Calculated properties

TlPuBr4 (space group C2/m) was studied in r2SCAN+rVV10, where its mean Bader charge on thallium atoms equals 0.71 e, its mean Bader charge on plutonium atoms equals 1.91 e and its mean Bader charge on bromine atoms equals -0.66 e.
Within r²SCAN, YTa$_{2}$CrC$_{4}$ (space group Cmcm) is found to have a mean Bader charge on yttrium atoms of 1.87 e, a mean Bader charge on tantalum atoms of 2.00 e, a mean Bader charge on chromium atoms of 1.17 e and a mean Bader charge on carbon atoms of -1.76 e.
ZnGeAs2 (space group R3m) was studied in r²SCAN, where its mean Bader charge on zinc atoms equals 0.55 e, its mean Bader charge on germanium atoms equals 0.48 e and its mean Bader charge on arsenic atoms equals -0.51 e.
Pd$_{7}$ZnP$_{2}$Te$_{2}$ (space group I4/mmm) was studied in r²SCAN, where its mean Bader charge on palladium atoms equals -0.14 e, its mean Bader charge on zinc atoms equals 0.54 e, its mean Bader charge on phosphorus atoms equals 0.10 e and its mean Bader charge on tellurium atoms equals 0.12 e.
Sc$_{2}$CuIn (space group Fm$\bar{3}$m) was studied in r²SCAN, where its mean Bader charge on scandium atoms equals 1.46 e, its mean Bader charge on copper atoms equals -1.22 e and its mean Bader charge on indium atoms equals -1.70 e.
Within r²SCAN, Ca$_{2}$RuPtN (space group P4/mmm) is found to have a mean Bader charge on calcium atoms of 1.40 e, a mean Bader charge on ruthenium atoms of 0.06 e, a mean Bader charge on platinum atoms of -1.44 e and a mean Bader charge on nitrogen atoms of -1.42 e.
Within r²SCAN, MgAgAu6 (space group P-6m2) is found to have a mean Bader charge on magnesium atoms of 1.65 e, a mean Bader charge on silver atoms of 0.30 e and a mean Bader charge on gold atoms of -0.33 e.
Ca4AuGa (space group C2/c) was studied in r²SCAN, where its mean Bader charge on calcium atoms equals 1.24 e, its mean Bader charge on gold atoms equals -2.17 e and its mean Bader charge on gallium atoms equals -2.78 e.
Within r2SCAN+rVV10, LiAgBr3 (space group Cc) is found to have a mean Bader charge on lithium atoms of 0.91 e, a mean Bader charge on silver atoms of 0.66 e and a mean Bader charge on bromine atoms of -0.52 e.
Within r²SCAN, Ga$_{2}$Sn (space group Fd$\bar{3}$m) is found to have a mean Bader charge on gallium atoms of -0.06 e and a mean Bader charge on tin atoms of 0.13 e.
RbKCo2Se4 (space group C2) was studied in r2SCAN+rVV10, where its mean Bader charge on rubidium atoms equals 0.80 e, its mean Bader charge on potassium atoms equals 0.83 e, its mean Bader charge on cobalt atoms equals 0.67 e and its mean Bader charge on selenium atoms equals -0.75 e.
AlGeI (space group Cmcm) was studied in r2SCAN+rVV10, where its mean Bader charge on aluminum atoms equals 1.88 e, its mean Bader charge on germanium atoms equals -1.11 e and its mean Bader charge on iodine atoms equals -0.77 e.
EuGa3(BO3)4 (space group C2) was studied in r²SCAN, where its mean Bader charge on europium atoms equals 2.17 e, its mean Bader charge on gallium atoms equals 2.09 e, its mean Bader charge on boron atoms equals 2.43 e and its mean Bader charge on oxygen atoms equals -1.51 e.
Fr4BeBi2 (space group R-3m) was studied in r2SCAN+rVV10, where its mean Bader charge on francium atoms equals 0.67 e, its mean Bader charge on beryllium atoms equals 1.26 e and its mean Bader charge on bismuth atoms equals -1.97 e.
GaAlS$_{3}$ (space group Pnma) was studied in r²SCAN, where its mean Bader charge on gallium atoms equals 1.32 e, its mean Bader charge on aluminum atoms equals 2.36 e and its mean Bader charge on sulfur atoms equals -1.23 e.
In$_{12}$GaBi$_{3}$ (space group P4/mmm) was studied in r²SCAN, where its mean Bader charge on indium atoms equals 0.08 e, its mean Bader charge on gallium atoms equals -0.08 e and its mean Bader charge on bismuth atoms equals -0.31 e.
Sr$_{6}$Rh$_{2}$Pt (space group P$\bar{3}$1m) was studied in r²SCAN, where its mean Bader charge on strontium atoms equals 1.14 e, its mean Bader charge on rhodium atoms equals -2.28 e and its mean Bader charge on platinum atoms equals -2.28 e.
Within r²SCAN, Ba$_{2}$CaPd$_{4}$Sn$_{3}$ (space group P$\bar{4}$m2) is found to have a mean Bader charge on barium atoms of 1.26 e, a mean Bader charge on calcium atoms of 1.31 e, a mean Bader charge on palladium atoms of -0.93 e and a mean Bader charge on tin atoms of -0.05 e.
Sr2Ga (space group C2/m) was studied in r²SCAN, where its mean Bader charge on strontium atoms equals 0.98 e and its mean Bader charge on gallium atoms equals -1.97 e.
Within r²SCAN, Sr$_{2}$Pd$_{3}$Al$_{4}$Si (space group P$\bar{4}$m2) is found to have a mean Bader charge on strontium atoms of 1.37 e, a mean Bader charge on palladium atoms of -2.23 e, a mean Bader charge on aluminum atoms of 1.38 e and a mean Bader charge on silicon atoms of -1.59 e.
Ba$_{4}$MnTa$_{3}$O$_{12}$ (space group Im$\bar{3}$m) was studied in r2SCAN+U, where its mean Bader charge on barium atoms equals 1.58 e, its mean Bader charge on manganese atoms equals 1.54 e, its mean Bader charge on tantalum atoms equals 2.84 e and its mean Bader charge on oxygen atoms equals -1.36 e.
Within r²SCAN, YAgSnSe$_{3}$ (space group Cmcm) is found to have a mean Bader charge on silver atoms of 0.12 e, a mean Bader charge on yttrium atoms of 1.94 e, a mean Bader charge on tin atoms of 1.03 e and a mean Bader charge on selenium atoms of -1.03 e.
C$_{3}$H$_{4}$N$_{6}$O$_{2}$ (space group P2$_{1}$/c) was studied in r2SCAN+rVV10, where its mean Bader charge on carbon atoms equals 0.76 e, its mean Bader charge on hydrogen atoms equals 0.12 e, its mean Bader charge on oxygen atoms equals -0.49 e and its mean Bader charge on nitrogen atoms equals -0.30 e.
Within r2SCAN+rVV10, La4AsTe2Se (space group P2/m) is found to have a mean Bader charge on lanthanum atoms of 1.54 e, a mean Bader charge on arsenic atoms of -1.87 e, a mean Bader charge on tellurium atoms of -1.38 e and a mean Bader charge on selenium atoms of -1.54 e.